Compound, Symmetry, Case, Method, Remark, Result
Al-doped rutile TiO2 with 2 Al replacing Ti and 1 O vacancy per 8 formula units, -, "epitaxial (001) film at a biaxial strain of 0%, most stable of the arrangements tested, Cm phase", DFT-LDA, not checked against measurements, strain energy relative to the unstrained cell 0.0 meV per formula unit; mean in-plane stress (positive for tension) 0.0 GPa
unsupported (010) nanosheet comprising 6 cationic layers of antipolar Pbca-HfO2, -, "Miller indices referred to a 10.0 × 5.2 × 5.0 Å cell, under -1.5% biaxial strain, clean surfaces", r²SCAN+rVV10, not checked against measurements, "xx component of the bulk stress tensor at equal strain (x along the 4.97 Å in-plane cell vector, positive for tension) -6.72 GPa; in-plane stress perpendicular to the 4.97 Å cell edge in the bulk crystal at the same strain (tensile positive) -6.14 GPa; σ12 magnitude for bulk material strained to match the film (axis 1 along the 4.97 Å cell edge, axis 2 in-plane) 0.01 GPa; σ_surf along the 4.97 Å cell vector (tension-positive convention) 1.33 N/m; surface stress perpendicular to the 4.97 Å cell edge (tensile positive) -0.39 N/m; absolute value of the shear surface stress τxy with x parallel to the 4.97 Å lattice vector 0.00 N/m"
gas-phase reaction TeHF → Te + HF, -, -, r²SCAN-D4//PBE0-D3(BJ), not checked against measurements; spin-orbit coupling is treated only roughly, ΔH_298K for the reaction 50.0 kJ mol⁻¹
reaction Ir(acac)(CO)2(g) → Ir(s) + 2 CH2CO(g) + 1/2 C2H2(g) + 2 CO(g) + H2(g), -, acac: acetylacetonate, optB88-vdW//rev-vdW-DF2, "this method missed its lab check, putting depositions too far uphill", "ZPE-uncorrected reaction energy (electronic energies only) 5.72 eV; reaction free energy ΔG(T = 200 °C, pi = 1 bar for each gas) 1.87 eV; reaction free energy ΔG(T = 300 °C, pi = 1 bar for each gas) 1.19 eV; reaction free energy ΔG(T = 400 °C, pi = 1 bar for each gas) 0.51 eV"
the reaction HCOOH* → COOH* + H* on Rh(111) precovered with 6.0 Cl per nm², -, 1.01 nm² cell, harmonic transition-state theory on r²SCAN+rVV10//rev-vdW-DF2, the same calculation in rev-vdW-DF2 missed its lab check on clean surfaces' barriers; any barrier to entering the layer is left out; the slab's lower magnetic state isn't used, "log10 of the reactive sticking probability at 300 °C, assuming no blocking by the layer -0.8"
the gas-phase ion-pair formation e⁻ + SiPh → Si⁺ + Ph⁻ + e⁻, -, -, r²SCAN-D4//ωB97X-D3(BJ), not checked against measurements, thermochemical threshold at 0 K 10.82 eV
C-doped orthorhombic Pbcn Hf0.5Zr0.5O2 with 6.25% of cation sites doped, -, "0 GPa, Hf15Zr15C2O64 quasirandom supercell, single configuration", HSE06 on r²SCAN+rVV10 geometries, not checked against measurements, "energy difference from the polar Pca2_1 phase, E − E(Pca2_1) 82.2 meV per formula unit"
amorphous phase of In-Ga-Zn-O with 2:1:1 cation stoichiometry, -, "O atom (bonded to 2 In and 1 Ga; 3.96 Å from the defect) at interstitial H (charge -1; as H on metal; nearest metals In at 1.9 Å, In at 1.9 Å, In at 2.9 Å, Zn at 3.3 Å and Ga at 3.4 Å)", r2SCAN meta-GGA, such values missed their lab check; a learned potential made the glass; usually not the lowest form at this charge, ¹⁷O quadrupolar coupling constant C_Q 4.77 MHz; electric-field-gradient (EFG) asymmetry η 0.84
monoclinic ZrO2, -, "As replacing Zr, charge -1, atom: O with 3 Zr at 2.09 to 2.15 Å and 1 As at 2.64 Å, 2.6 Å from the defect", HSE06 ΔSCF on r²SCAN geometries, such values missed their lab check, O 1s XPS chemical shift vs. the equivalent site in the defect-free crystal -0.83 eV; O 1s XPS chemical shift vs. the mean of all oxygen sites in the defect-free crystal -0.58 eV
an isolated pair of neutral S and Sb atoms, -, "lowest electronic state found, relative to the separate atoms", scalar-relativistic Hartree-Fock, not checked against measurements, interatomic potential at 0.25 Å 8613.1 eV; interatomic potential at 0.3 Å 5759.4 eV; interatomic potential at 0.35 Å 3954.9 eV; interatomic potential at 0.4 Å 2777.7 eV; interatomic potential at 0.45 Å 2014.1 eV; interatomic potential at 0.5 Å 1503.7 eV
"AlCl3 on defective single-layer MoS2 (unsupported), with 1 in 16 S sites of the top S layer vacant", -, "molecular adsorption, coverage 0.72 nm⁻²", r²SCAN+rVV10, -, minimum Al-S distance between adsorbate Al and surface S 2.50 angstrom; largest change in Al-Cl bond length on adsorption 0.040 angstrom
perovskite cell of 4 SrTiO3 units with 3 of its strontium atoms replaced by barium, -, "lowest arrangement found, (001) film clamped to the lattice of LaNiO3, space group P4mm, pseudocubic axes a ≤ b", GGA-PBEsol, "not checked against measurements; for one orientation of the dopants; the cell is polar, so this may be a frozen ferroelectric's response; omits the quantum motion that keeps real SrTiO3 non-polar; includes local shifts around the defects", "ionic polarisation (point-charge model, formal valences) 46.9 μC cm⁻²"
O vacancy in a-InGaZnO4 (quench rate 270 K/ps), -, "mean over 3 sites with 2 In + 1 Ga + 1 Zn around the O site, Fermi level at the conduction band minimum, against ½O2", HSE06 hybrid DFT, "a learned potential made the glass; not checked against measurements; some of its traps are shallow in r2SCAN, and may ionise in a larger cell", energy required to form the defect in charge state 0 3.49 eV
reaction CuBr2(g) → CuBr(g) + Br(g), -, -, B2GP-PLYP-D3(BJ)//ωB97X-D3(BJ), not checked against measurements; the double hybrid and the other functionals disagree, "bond strength (BDE, 0 K) 1.30 eV"
a single Cu adatom on W(110) with Ga in a quarter of its top layer, -, -, r²SCAN+rVV10, the added element's arrangement is assumed, energy change on exchange with a surface atom 0.076 eV
Ru, P63/mmc, interstitial B, r2SCAN meta-GGA, -, Ω_rel (supercell size: 216 sites) 9.0 Å3; separation between the defect atom and its nearest Ru neighbour 2.02 angstrom; QTAIM charge of the B defect atom -0.12 e